Computed values

At the HSE06 level, an aluminum-site vacancy (VAl) in zinc-blende AlAs (ground-state structure at each charge state q) (remark: the same atoms are lower as another defect; the spin is unsure; a charge isn't stable at this strain; not checked against measurements) shows a charge transition level ε(+1/0) relative to the VBM at -2% biaxial strain in the (001) plane, most favorable defect orientation of -0.021 eV.
According to HSE06, a vacancy of P in zinc-blende GaP (space group F-43m) (in its lowest form at each charge) (remark: a charge isn't stable at this strain; not checked against measurements) has a charge transition level ε(+3/+1) relative to the VBM at -2% biaxial strain in the (001) plane, most favorable defect orientation of -0.073 eV.
According to HSE06, substitutional copper (CuSi) in diamond cubic Si (ground-state structure at each charge state q) (remark: the spin is unsure; a charge isn't stable at this strain) has a charge transition level ε(-1/-2) relative to the VBM at -2% biaxial strain in the (001) plane, most favorable defect orientation of 0.971 eV and a charge transition level ε(-1/-2) relative to the VBM at +2% biaxial strain in the (001) plane, most favorable defect orientation of 0.926 eV.
At the HSE06 level, hydrogen at an interstitial site (H_i) in zinc-blende ZnSe (space group F-43m, no. 216) (ground-state structure at each charge state q) (remark: it may have changed its form; not checked against measurements) shows a charge transition level ε(+1/-1) relative to the VBM at -2% biaxial strain in the (001) plane, most favorable defect orientation of 1.666 eV.
According to HSE06, a vacancy of Si in zinc-blende SiGe (space group F-43m) (an ordered alloy, in its lowest form at each charge) (remark: the spin is unsure; it may have changed its form; not checked against measurements) has a charge transition level ε(0/-1) relative to the VBM at -2% biaxial strain in the (001) plane, most favorable defect orientation of 0.552 eV.
According to HSE06, an arsenic-site vacancy neighboring hydrogen at an interstitial site (V_As–H_i) in zinc-blende GaAs (ground-state structure at each charge state q) (remark: it may have changed its form) has a charge transition level ε(+2/0) relative to the VBM at -2% biaxial strain in the (001) plane, most favorable defect orientation of 0.242 eV.
According to HSE06, B on Si's site next to B on Si's site in 3C-SiC (space group F-43m) (in its lowest form at each charge) (remark: it may have changed its form; a charge isn't stable at this strain; not checked against measurements) has a charge transition level ε(0/-1) relative to the VBM at -2% biaxial strain in the (001) plane, most favorable defect orientation of 1.113 eV.
At the HSE06 level, substitutional boron neighboring a carbon vacancy (BC–VC) in diamond (C) (ground-state structure at each charge state q) (remark: it may have changed its form) shows a charge transition level ε(0/-1) relative to the VBM at -2% biaxial strain in the (001) plane, most favorable defect orientation of 1.743 eV.